At the r²SCAN+DMFT at 600 K with no U on the anions and a fixed double counting level, MnNi<sub>2</sub>As (space group Fm-3m) (double counting: fixed, bands: r2scan, kelvin: 600, wavelength: 5000) shows a calculated paramagnetic-state gap in the dynamical mean-field theory calculation of optical properties of 0.0 eV, a R(5000 nm) from DMFT of 85 %, a DMFT absorption coefficient at 5000 nm of 29.6 per μm, a conductivity spectral weight from 0 to 0.5 eV in DMFT, normalised to its band-theory value of 62 %, a solar absorptance α<sub>s</sub> of a planar surface (DMFT) of 42.6 % and a visible light transmittance of a 10 nm metal film (DMFT) of 25 %.
According to r²SCAN+DMFT at 600 K with J = 0.6 eV and a fixed double counting, Mn<sub>4</sub>FeAl<sub>5</sub> (space group C2/m) (j: 0.6, double counting: fixed, bands: r2scan, kelvin: 600, wavelength: 5000) has a calculated paramagnetic-state gap in the dynamical mean-field theory calculation of optical properties of 0.0 eV, a R(5000 nm) from DMFT of 86 %, a DMFT absorption coefficient at 5000 nm of 31.5 per μm, a conductivity spectral weight from 0 to 0.5 eV in DMFT, normalised to its band-theory value of 50 %, a fraction of incident solar energy absorbed by the flat metal surface in DMFT of 44 % and a visible light transmittance of a 10 nm metal film (DMFT) of 31 %.